{"compound": "m-hafnium(IV) oxide", "system": "Ti_Hf, charge -1, spin 1/2, about C1 symmetry, nucleus: Ti with 7 O at 2.03 to 2.32 Å, part of the defect and with the most spin", "method": "r2SCAN on HSE06 geometries", "net spin on the atom (in its Voronoi cell) [electrons]": 0.883}
{"compound": "rutile tin(IV) oxide", "space_group": "P42/mnm", "system": "N_O, charge +1, spin 1, about Cs symmetry, nucleus: Sn with 6 O at 2.06 to 2.08 Å, 3.6 Å from the atom with the most spin", "method": "PBEsol on HSE06 geometries", "remark": "this charge is never the stable one", "net spin on the atom (in its Voronoi cell) [electrons]": -0.001}
{"compound": "diamond cubic Si", "space_group": "Fd-3m", "system": "interstitial B, charge 0, spin 1/2, about Cs symmetry, nucleus: Si with 4 Si at 2.33 to 2.36 Å, 3.26 Å from the atom with the most spin", "method": "DD-PBE0 on HSE06 geometries", "remark": "this charge is never the stable one", "net spin on the atom (in its Voronoi cell) [electrons]": 0.134}
{"compound": "cubic gallium monoarsenide", "system": "Cl_As, charge +1, spin 1/2, about C3v symmetry, nucleus: Ga with 4 As at 2.45 Å, 4.0 Å from the atom with the most spin, mean of 3 alike", "method": "PBEsol on HSE06 geometries", "remark": "this charge is never the stable one", "net spin on the atom (in its Voronoi cell) [electrons]": 0.025}